Pt4SSe9V (P3m1), neutral Va_Pt (site 3 of 4), 45-atom simulation cell, with respect to the elemental phases
functional: r2SCAN+D3(BJ)-ATM
remark: doubtful: it includes the strain energy of another functional's geometry
E_form: 3.5 eV